Calculated properties

formula; space group; system; theory; remark; result
C10H18; P21/c; at 1 GPa; rVV10; -; directionally averaged hole effective mass (harmonic mean) 2.029 mₑ
BeCd3Zn6S10; Pm; -; GGA-PBEsol; -; directionally averaged hole effective mass (harmonic mean) 0.549 mₑ
HfCa6S8; No. 225; -; WC; -; directionally averaged hole effective mass (harmonic mean) 0.619 mₑ
AlSc3Zn2O8; No. 166; -; GGA-PBEsol; -; directionally averaged hole effective mass (harmonic mean) 0.973 mₑ
C6H9N3S2; No. 4; biaxial ε∥ = +1.5%, (001) plane; OFR2; doubtful; directionally averaged hole effective mass (harmonic mean) 4.844 mₑ
Ti3La4O12; No. 148; biaxial ε∥ = +1.6%, (0001) plane; r²SCAN; -; "directionally averaged hole effective mass (harmonic mean) 1.237 mₑ; E(ε) − E(0) 6.377 meV per atom; average in-plane normal stress (+ tensile, − compressive) 5.381 GPa"
YbFCl; No. 129; at p = 12 GPa; SCAN; 4f levels left out; "directionally averaged hole effective mass (harmonic mean) 0.979 mₑ; median energy of optical transitions 11.67 eV"
Cd2Zn4S5Te; P3; -; GGA-PBEsol; -; directionally averaged hole effective mass (harmonic mean) 0.349 mₑ